Computed values

interstitial C near the SiO2 interfaces with the +c and −c polar faces of 4H-SiC (interface model 3), 1.9 Å into the 4H-SiC from interface 1, the Si face, (0001), of 4H-SiC against SiO2, bonded to 1 C + 2 Si at charge +2, bonded to 4 Si at charge -2 by TASK (remark: one site in one model; its depth differs with its charge; the same calculation in HSE06 missed its lab check) => +2/+1 trap level above the valence band edge of 4H-SiC 0.45 eV
TiC (space group Fm-3m), cleavage on the (210) plane, cut between atomic planes 0.97 Å apart, with Ti and C outermost on both sides by RPBE on rescaled r2SCAN geometries (remark: not checked against measurements; may depend on the slab's thickness) => ideal work of separation to form two surfaces relaxed with (1×1) periodicity 4.75 J/m²
dissociation of adsorbed HCOOH into adsorbed COOH and H on Rh(211) with 1.7 preadsorbed Cp ligands per nm², 1.78 nm² cell by r2SCAN+rVV10//rev-vdW-DF2 (remark: not checked against measurements; the search may have missed a lower arrangement of the layer; the slab's lower magnetic state isn't used) => ΔEr (each adsorbed species calculated separately) -0.84 eV
MFM capacitor at V = 0 (film: Pca21 ZrO2 (001), both electrodes: TiN (111) with Ti termination), 8 cation planes thick, rock-salt TiN strained to fit the film, abrupt single-domain model, polarization counted from cubic fluorite, with 1/2 O added and 1/2 H added for each outermost cation at its top interface, polarized toward the top interface, at the interface that the polarization points away from by r2SCAN+rVV10 (remark: not checked against measurements) => areal density of contacts between oxygen in the film and titanium in the electrode 22.5 per nm², shortest O(film)–Ti(electrode) distance 2.08 angstrom, mean contact distance d(O_film–Ti_electrode) 2.15 angstrom, areal density of contacts between zirconium in the film and titanium in the electrode 26.3 per nm², shortest Zr(film)–Ti(electrode) distance 2.92 angstrom, mean contact distance d(Zr_film–Ti_electrode) 3.46 angstrom
m-ZrO2, C substitutional on O complexed with a Cl substitutional on O, charge 0, spin 1/2, on the O site with 4 Zr at a mean 2.21 Å and the O site with 3 Zr at a mean 2.09 Å, about C1 symmetry, nucleus: Zr with 6 O at 2.09 to 2.23 Å, 1 C at 2.27 Å and 1 Cl at 3.24 Å, 2.27 Å from the atom with the most spin by PBEsol on HSE06 geometries (remark: this charge is never the stable one) => CQ(⁹¹Zr) 25.5 MHz, spin density integrated over the atom's Voronoi cell 0.009 electrons
wurtzite AlN (space group #186), Y substitutional on Al complexed with a Zn substitutional on Al, in its lowest form at each charge by DFT (r2SCAN) (remark: not checked against measurements) => minimum eigenvalue of the elastic dipole tensor P(q = +1), electron chemical potential at the VBM (positive for a defect that expands the host) 16.9 eV, intermediate principal value of the force dipole tensor (elastic dipole, positive for dilation of the crystal) in the +1 charge state, EF at the valence band top 20.0 eV, elastic dipole tensor, max. principal value (q = +1, EF at VBM, > 0 for expansion) 23.7 eV
In-Ga-Zn oxide (amorphous, 2:1:3 metal atomic ratio), O atom (bonded to 1 In, 1 Ga and 2 Zn; to 1 In, 1 Ga and 1 Zn without the defect; 2.58 Å from the defect) at interstitial H (charge -1; as a hydroxyl; nearest metals Zn at 2.4 Å, Ga at 2.5 Å, Ga at 2.5 Å, Ga at 2.6 Å and Zn at 3.3 Å) by LAK on r2SCAN geometries (remark: such values missed their lab check; a learned potential made the glass; metals trap two of the electrons, and in HSE06 such forms are almost never as stable as charge +1; includes a lasting rearrangement of the glass) => ¹⁷O quadrupolar coupling constant C_Q 4.49 MHz
non-crystalline Ga-Zn oxide of metal composition Ga:Zn = 2:1, O atom (bonded to 2 Ga and 1 Zn; 3.97 Å from the defect) at interstitial H (charge -1; as H on metal; nearest metals Ga at 1.5 Å, Ga at 2.6 Å, Ga at 2.8 Å, Ga at 3.1 Å and Zn at 3.1 Å) by DFT (r2SCAN) (remark: not checked against measurements; a learned potential made the glass; usually not the lowest form at this charge; includes a lasting rearrangement of the glass; without the cell's charged background, about 0.2 eV higher per unit of positive charge; with the core hole its sign may differ) => O 1s binding energy shift in the initial-state approximation, relative to the O mean in the pristine film 0.21 eV, initial-state O 1s core-level binding energy shift relative to the same atom in the defect-free structure -0.09 eV
a shorted capacitor of wurtzite AlN (0001) between TiC(110) electrodes, 8 cation planes thick, rock-salt TiC strained to fit the film, single domain, planes counted from the interface that the polarization points away from by r2SCAN+rVV10 (remark: not checked against measurements; an electrode reconstructed; an interface reacted) => plane-resolved DOS at E = EF in cation plane no. 7 0.0044 per eV per cation, plane-resolved DOS at E = EF in cation plane no. 8 0.020 per eV per cation
oxygen-vacancy–chlorine complex near the interface of SiO2-capped polar GaN, 0.7 Å into the amorphous SiO2 from interface 1, the Ga face, (0001), of GaN against SiO2 by hybrid DFT (HSE06) (remark: one site in one model; a metastable level; this method missed its lab check) => ε(+1/0) − E_VBM, GaN 3.05 eV
beta-Si3N4, Rh substitutional on Si, charge 0, spin 1/2, about Cs symmetry, nucleus: Si with 4 N at 1.71 to 1.75 Å, 2.96 Å from the atom with the most spin, mean of 2 alike by DD-PBE0 on HSE06 geometries (remark: the isotropic part lacks core polarization) => Fermi-contact hyperfine coupling a for silicon-29 -7.57 MHz, ²⁹Si anisotropic hyperfine parameter b (with A∥ = a + 2b) -0.90 MHz
Ge3≡Ge• center with its central Ge replaced by N near the interface between GeO2 and Ge(001), 1.4 Å into the Ge from interface 2 by hybrid DFT (HSE06) (remark: one site in one model) => net spin magnetic moment in charge state -2 0.00 μ_B, d(N–Ge), shortest bond of the N atom, q = -2 1.797 angstrom, IAO charge of the N atom, charge state -2 -0.90 e
sapphire (Al2O3), Zn substitutional on Al complexed with H in an interstitial position, net spin 0 μB at charge 0 and 1 μB at charge -1, in a metastable form at charge 0 by DD-r2SCAN + one-dimensional multiphonon theory with HSE06 coupling (remark: one charge is never the lowest (negative U); one vibration describes it poorly; from an extrapolated curve; such values missed their lab check badly, and real capture can be far faster) => direct multiphonon electron capture cross-section at room temperature, charge state 0 9.8e-17 cm²
gas-phase protolysis Al(N(CH3)2)3 + PH3 → Al(N(CH3)2)2(PH2) + HN(CH3)2 by ωB97M-V//ωB97X-D3(BJ) => reaction enthalpy ΔHr (298 K) 39.5 kJ mol⁻¹, molar Gibbs energy change on reaction at 100 °C and a pressure of 1 bar 23.3 kJ mol⁻¹, molar Gibbs energy change on reaction at 200 °C and a pressure of 1 bar 18.9 kJ mol⁻¹, molar Gibbs energy change on reaction at 300 °C and a pressure of 1 bar 14.4 kJ mol⁻¹, molar Gibbs energy change on reaction at 400 °C and a pressure of 1 bar 10.0 kJ mol⁻¹
Cl loss from Si2Cl6* to give SiCl2SiCl3* and Cl* on the Si-terminated (110) facet of Mo3Si already carrying 5.2 I adatoms per nm², 1.35 nm² cell by harmonic transition-state theory on RPBE//rev-vdW-DF2 (remark: a lower path may have been missed; only an estimate, as no saddle converged; may be too fast, as any rise to the separated fragments isn't counted) => log10 γ (reaction probability per gas-phase collision with the surface, no blocking by the layer, 300 °C) -24.5
hexagonal Re (space group #194), Mn diffusing by the vacancy mechanism, on Re's site, paired with a vacancy of Re by RPBE on r2SCAN geometries (remark: the same calculation in r2SCAN missed its lab check on differences between solutes) => activation energy of diffusion with equilibrium vacancies 4.57 eV, activation energy of diffusion at a fixed vacancy concentration 1.44 eV
gaseous HfC17H35NO5 in the saturated vapor over solid Hf2(C8H14NO2)2(OiPr)6 (C8H14NO2 has SMILES COCCN=C(C)C=C(C)[O-]), molecular crystal, space group P-1, 1 formula unit per primitive cell, hypothetical packing copied from the Zr analogue by PBE0-D4//rev-vdW-DF2 (remark: the same calculation in rev-vdW-DF2 missed its lab check on differences between like compounds; melting and decomposition are ignored; this method overstates metal-organics' vapor pressures, on average over tenfold) => vapour-phase mole fraction at the temperature where the vapour pressure reaches 1 Torr 0.66
single Sc-for-Ta substitution 4.2 Å under the terminating Si plane of TaSi2(10-12) by BEEF-vdW on rescaled rev-vdW-DF2 geometries (remark: the same calculation in rev-vdW-DF2 missed its lab check on pure metals) => E_f(Sc_Ta) with respect to solid Sc and Ta 0.48 eV
trisilylamine adsorbed on chlorinated rutile TiO2(110), with 2.6 terminal Cl and 2.6 bridging Cl per nm², coverage 0.87 per nm², reacted: split into Si2NH7 (unbound) and SiH2Cl (with Cl from the surface, on O), 1 Si-N and 1 Si-H bonds opened and 1 N-H bond formed by HSE06-D3//r2SCAN+rVV10 (remark: not checked against measurements; electrons probably enter the slab's conduction band, so it's sensitive to the cell and method; depends on the slab's thickness; other products may be lower) => reactive chemisorption energy, gas-phase reference (negative = exothermic) -1.92 eV
hexagonal La2O3 (space group P-3m1), N on O's site next to N on O's site, charge +3, at a 4-fold site of O, C2h symmetry by RPBE at r2SCAN's lattice => N–N bond length at the defect 1.188 angstrom
bare Pnma-NiSi(010) (shortest cell edge along b), intact adsorbed ZnEt2, coverage 0.44 per nm² by r2SCAN on r2SCAN+rVV10 geometries (remark: the thin slab distorts; the surface is metastable, as it has a lower form; at best metastable, as a reacted form is lower) => surface work function in the presence of the adsorbate 4.50 eV
AlSb (F-43m) with Te on 1.56% of the Sb sites (2.7×10²⁰ cm⁻³), periodic array of neutral dopants, at the undoped r2SCAN+rVV10 lattice, no spin-orbit coupling by LAK on r2SCAN geometries (remark: the same calculation in HSE06 missed its lab check) => m*_opt (undoped host, rigid bands, same electron concentration) 0.380 m0, unscreened plasma energy of the undoped host in the rigid-band approximation at the same electron concentration 0.986 eV
GeSe (amorphous), reaction Ge-Ge + H2O → Ge-OH + H-Ge of one molecule with one Ge-Ge bond, at one 2.59 Å bond picked for a low transition state and for a low product, with the attacked Ge bonded to 2 Se and 1 Ge, and the leaving Ge to 3 Se and 1 Ge at angles of 107°, 116° and 122° to the bond by PBE0-D3(BJ) on r2SCAN+rVV10 geometries (remark: a learned potential made the glass) => computed supercell bandgap at the Γ point prior to insertion of the molecule 1.97 eV, computed zone-centre energy gap of the cell before the neighbouring molecule reacts 1.94 eV, computed Eg (supercell, Γ, product state) 1.95 eV
O vacancy in the vicinity of the a-SiO2/a-La2O3 interface, 6.0 Å into the amorphous SiO2 from interface 1, at a site bonded to 2 Si by TASK (remark: one site in one model; a metastable level in HSE06; the same calculation in HSE06 missed its lab check) => (-1/-2) charge transition level above the a-La2O3 VBM 4.08 eV
wurtzite GaN (space group #186), Li substitutional on Ga complexed with Li in an interstitial position, charge -1, atom: N with 3 Ga at 1.90 to 1.92 Å and 2 Li at 1.90 to 2.23 Å, 1.9 Å from the defect by DFT (r2SCAN) => QTAIM atomic charge of N in the ground state -1.70 e, defect-induced change in the Bader charge on nitrogen -0.09 e
monoclinic HfO2(-111), OH-terminated with 2.3 terminal and 2.3 bridging groups per nm², where F substitutes for OH at 3.1 per nm², recoil ejection of F from the surface, kick along the outward normal to the F atom, which has 2 F-Hf bonds to the surface and lies 1.11 Å below the highest atom, 1.31 nm² cell at 0 K, one trajectory after a recoil of 8.337 eV by r2SCAN molecular dynamics (remark: the fragment may still share charge with the slab where its flight was stopped) => force pulling the F atom back toward the surface at 59.38 fs 0.41 eV/Å
H_i defect in amorphous In-Sn-Zn oxide, cation ratio In:Sn:Zn = 4:1:1, Fermi level at the conduction band minimum, against ½H2 by HSE06 (relaxed in HSE06) (remark: a learned potential made the glass; not checked against measurements; some of its traps are shallow in r2SCAN, and may ionise in a larger cell) => SD of E_form over sites (charge state -1) 0.53 eV
(100) surface of Si0.5Ge0.5 in the 2×1 reconstruction with one H at each end of every dimer, etch step (*Ge)2(*SiH)Ge• + SF4(g) → (*Ge)2(*SiH)GeF + SF3(g) (the dangling bond taking F from SF4), 1.22 nm² cell by rev-vdW-DF2//r2SCAN+rVV10 (remark: not checked against measurements; one random arrangement of the alloy) => energy change on adsorption of the intact reactant (negative if bound) -0.48 eV, adsorbed product complex energy with respect to the isolated reactants -1.29 eV
one Ca atom on unsupported 1H-MoS2 monolayer with three S columns removed around a single ring by HSE06+rVV10 on r2SCAN+rVV10 geometries (remark: the same calculation in r2SCAN+rVV10 missed its lab check; a lower state that displaces an atom of the sheet isn't counted) => binding energy at the most stable site, relative to the free atom (positive = bound) 4.52 eV, lowest-energy-site energy with respect to an adatom on the pristine monolayer -2.98 eV
the reaction H2O* → OH* + H* on Ir(211) precovered with 1.6 hfac per nm², 1.82 nm² cell, hfac: hexafluoroacetylacetonate by harmonic transition-state theory on rev-vdW-DF2 (remark: this method missed its lab check on clean surfaces' barriers; any barrier to entering the layer is left out) => log10 γ (reaction probability per gas-phase collision with the surface, no blocking by the layer, 300 °C) -1.0
In-Ga-Zn oxide (amorphous, 1:2:1 metal atomic ratio), In atom (bonded to 6 O; 3.55 Å from the defect) at an O vacancy with one H 3.9 Å away (charge -1; as H on metal; the missing O was bonded to 1 In and 2 Ga; the metals nearest to the vacant site are In at 1.4 Å, Ga at 1.7 Å, Zn at 2.2 Å, Ga at 2.8 Å and Zn at 3.6 Å) by HSE06 on r2SCAN geometries (remark: such values missed their lab check, which had only other elements; a learned potential made the glass; metals trap two of the electrons, and in HSE06 such forms are almost never as stable as charge +1) => C_Q(¹¹⁵In) 254 MHz
α-cristobalite SiO2(101) with 4.9 single silanols per nm², band of the Si-O stretch of OH bonded to Si (2 modes per cell) at the reacting site after the step Hf-O-H* + SiH(NMe2)3 → Hf-O-SiH(NMe2)2* + HNMe2 (earlier: HfCl4 binds at O-H and loses Cl as HCl, then H2O replaces the grafted group's Cl with OH, releasing HCl (three times)), 1.6 nm² cell by r2SCAN+rVV10 (remark: such values missed their lab check in r2SCAN+rVV10; the product may have lower forms) => lower end of the band's harmonic frequency range 961 cm^-1, harmonic frequency ω of the band's highest-frequency mode 974 cm^-1, band position in the harmonic approximation with the electric vector perpendicular to the surface 963 cm^-1, harmonic vibrational frequency (E ∥ surface) 971 cm^-1